Computed values

[r2SCAN+rVV10] Sc₆In₂O (Fm-3m): interfacial adhesion work W_adh with Mg(0001) at the r²SCAN+rVV10 level = 1.93 J m-2, r2SCAN+rVV10 wetting ratio with Mg(0001) = 1.36
[r2SCAN+rVV10] SnO₂(101) deposited on SrGa₄O₇(100): work of separation per unit area = 2.32 J m-2, minimum atom–atom distance between film and substrate = 1.85 Å, dipole-induced potential shift at the interface = -0.389 eV
[DFT-r2SCAN] Mg₂HfInB₄ (P-6m2): total magnetic moment per atom = 0.0 Bohr magnetons per atom
[r2SCAN+rVV10] LaCu₂(10-11) deposited on NaCl(100) (remark: this method failed a lab check: work of separation): work of separation per unit area = 0.401 J m-2
[DFT-r2SCAN] Cu–CdSe(10-10) interface: γ_int = 0.999 J m-2
[DFT-r2SCAN] ZrTaN₂ (P6₃/mmc): modulus of elasticity in shear = 146 GPa, Young's modulus (Y) = 377 GPa
[r2SCAN+rVV10 with HSE06 band edges] Mg(0001)–ML PtSe₂ interface (remark: the sheet didn't stay whole; this method failed a lab check: a barrier's change between two contacts, against spectra): n-type Schottky barrier = 1.32 eV, p-type Schottky barrier = 0.418 eV
[DFT-r2SCAN] Ta₃C (C2/m): compression modulus = 237 GPa
[r2SCAN+rVV10] P-3m1 ZrS2(0001) on P-3m1 ZrSe2(0001): work of separation per unit area = 0.306 J m-2, minimum atom–atom distance between film and substrate = 3.69 Å, dipole-induced potential shift at the interface = -0.00519 eV
[r2SCAN+rVV10] Cs₂PtCl₆(110) deposited on cubic C(110): work of separation per unit area = 0.236 J m-2, minimum atom–atom distance between film and substrate = 1.91 Å
[DFT-r2SCAN] (150)-oriented Zr₃P surface (I-4): work function = 3.4 eV
[r2SCAN+rVV10 with HSE06 band edges] Y₂C₃(100) contact on cubic ZnS(100) (remark: this method failed a lab check: a barrier's change between two metals on one substrate): n-type Schottky barrier = 1.30 eV, p-type Schottky barrier = 2.10 eV
[HSE06 with r2SCAN's spin-orbit shift] PtSeS/WTe₂ van der Waals heterostructure (remark: unreliable, as it has next to no gap): theoretical energy gap of WTe₂ = 1.14 eV, theoretical energy gap of PtSeS = 2.11 eV
[r2SCAN+rVV10 with HSE06 band edges] ScF₃(110)/AlP(110): valence band offset ΔE_v (positive if lower in AlP) = -5.27 eV, conduction band offset ΔE_c (positive if lower in AlP) = 1.26 eV
[r2SCAN+rVV10 with HSE06 band edges] monolayer SnSe2 on VS2 (remark: this method failed a lab check: a barrier's change between two contacts, against spectra): n-type Schottky barrier = 0.453 eV, p-type Schottky barrier = 0.982 eV
[r2SCAN+rVV10] Sn(100)/ZnO(11−20) interface (remark: this method failed a lab check: a work of adhesion's change between two substrates): interface separation energy = 0.890 J m-2, work of adhesion (lesser of the work of separation and twice the metal surface energy) = 0.886 J m-2
[r2SCAN+rVV10 with HSE06 band edges] HfS2 on MoSSe: conduction band offset ΔE_c (positive if lower in MoSSe) = -1.19 eV
[r2SCAN+rVV10] NiAl(110) deposited on TiAl(101): work of separation per unit area = 3.28 J m-2, minimum atom–atom distance between film and substrate = 2.36 Å, contact potential difference (CPD) = 0.536 eV
[r2SCAN+rVV10 with HSE06 band edges] TiAlN₂(001) [rock salt (100)] contact on LiF(100) (remark: this method failed a lab check: a barrier's change between two metals on one substrate): n-type Schottky barrier = 3.23 eV, p-type Schottky barrier = 8.61 eV
[r2SCAN with HSE06 band edges] Mo on AlGaAs2(110) (remark: this method failed a lab check: a barrier's change between two contacts on one III–V crystal; this method failed a lab check: a barrier's change between two nitrides or other such compounds on Si or Ge): n-type Schottky barrier = 0.740 eV, p-type Schottky barrier = 0.999 eV
[r2SCAN+rVV10 with HSE06 band edges] Fm-3m KF(100) on P2/c YTaO4(001): valence band offset ΔE_v (positive if lower in YTaO₄) = -1.88 eV, conduction band offset ΔE_c (positive if lower in YTaO₄) = 0.891 eV
[DFT-r2SCAN] ThMg₂Si₂ (P4/mmm): modulus of elasticity in shear = 60 GPa, Young's modulus (Y) = 146 GPa
[r2SCAN+rVV10] Pd₅B₂(201) deposited on SnO₂(101), coincidence cell 4: minimum atom–atom distance between film and substrate = 1.33 Å, dipole-induced potential shift at the interface = -0.949 eV
[r2SCAN+rVV10 with HSE06 band edges] cubic ZnS(110)/BiAlO₃(11-20): valence band offset ΔE_v (positive if lower in BiAlO₃) = 1.40 eV, conduction band offset ΔE_c (positive if lower in BiAlO₃) = 1.12 eV
[r2SCAN+rVV10] Rh(111) deposited on Hf(0001): work of separation per unit area = 6.03 J m-2, minimum atom–atom distance between film and substrate = 2.45 Å, contact potential difference (CPD) = 0.525 eV
[DFT-PBEsol] (10-10)-oriented Y₃P surface (P6₃/mmc): surface energy per unit area = 1.0 J m-2
[DFT-HSE06] KLaO₂ (R-3m): theoretical E_g^dir = 5.23 eV, theoretical band gap including spin-orbit coupling = 5.15 eV
[DFT-r2SCAN] W–AlGaAs₂(001) interface: γ_int = 2.13 J m-2
[r2SCAN+rVV10] Pt(100) deposited on ZnF₂(101), coincidence cell 4 (remark: this method failed a lab check: work of separation): work of separation per unit area = 0.841 J m-2
[r2SCAN with HSE06 band edges] Tb–In₂AsP(001) interface (remark: this method failed a lab check: a barrier's change between two contacts on one III–V crystal; this method failed a lab check: a barrier's change between two nitrides or other such compounds on Si or Ge; 4f levels left out): n-type Schottky barrier = -0.558 eV, p-type Schottky barrier = 1.31 eV
[r2SCAN+rVV10] Na(111) deposited on NiTiO₃(0001) (remark: this method failed a lab check: work of separation): work of separation per unit area = 1.38 J m-2
[DFT-r2SCAN] Co₂Si–AlGaSb₂(110) interface: γ_int = 1.19 J m-2